Computed values

According to a collision-limit estimate on ωB97M(2)//PBE0-D3(BJ), the gas-phase reaction Mg(NEt2)2 → Mg(NEt2) + NEt2 (remark: not checked against measurements) has a log10 of an upper bound on the high-pressure rate constant in s⁻¹ (200 °C) of -13.0, a log10 of an upper bound on the high-pressure rate constant in s⁻¹ (300 °C) of -7.3 and a log10 of an upper bound on the high-pressure rate constant in s⁻¹ (400 °C) of -3.3.